Calculated properties

The (114) surface plane of Mg8Hg16Cd7ZnS32 in #121 was studied in r²SCAN, where its specific surface energy equals 0.36 J/m².
Within r2SCAN+rVV10, the (100) surface plane of perovskite YVO3 in #62 is found to have a specific surface energy of 1.74 J/m².